Simulation summary

Crystal; Symmetry; System; Functional; Result
TlHg2UCl6; Fm-3m, cubic; -; r2SCAN+U; heat of formation -1.30 eV atom⁻¹
NaYTiO4; Pbcm, orthorhombic; -; r2SCAN shifted to the HSE06 gap; "refractive index along the a axis at 589 nm 2.05; index of refraction along b at a wavelength of 589 nm 2.00; refractive index n in the crystallographic c direction at λ = 589 nm 1.97"
Zr2Pt9Sn; P4/mmm; 119Sn Mössbauer spectrum; r²SCAN; "δIS (Sn, rel. to CaSnO3 or SnO2) 1.44 mm/s; Sn quadrupole splitting -0.14 mm/s; electric field gradient Vzz at Sn 1.72 ×10²¹ V/m²; asymmetry parameter η of the Sn EFG tensor 0.00"
Nb4Ru5Ir4; I4/m, tetragonal; -; r²SCAN; "real part of the dielectric constant at a wavelength of 633 nm -0.09; absorptive part ε2 of the complex permittivity for 633 nm light 41"
Y2AlSn; Amm2; -; r²SCAN; "plasma frequency ωp 3.17 eV; root mean square (RMS) electron velocity on the Fermi surface 3.95 ×10⁵ m/s; bulk resistivity × electron mean free path 20.5 ×10⁻¹⁶ Ω m²; lowest plasma frequency ωp 1.67 eV; ħω_p (max) 4.44 eV; resistivity–mean free path product along the best axis 10.5 ×10⁻¹⁶ Ω m²"
Sr5SiSb2; Pnma, orthorhombic; -; r2SCAN+rVV10; "rate of change of the band gap with pressure -63.5 meV/GPa; calculated band gap volume deformation potential 1.84 eV; calculated derivative of the smallest direct gap with respect to ln V 1.84 eV; bulk modulus (K) 28.9 GPa"
RbYSe2; R-3m; -; r2SCAN+rVV10; volume per atom 30.2 Å³/atom
C10H9Cl2HgN3; P-1, triclinic; -; r2SCAN with spin–orbit coupling; r²SCAN energy gap with spin-orbit interaction 2.75 eV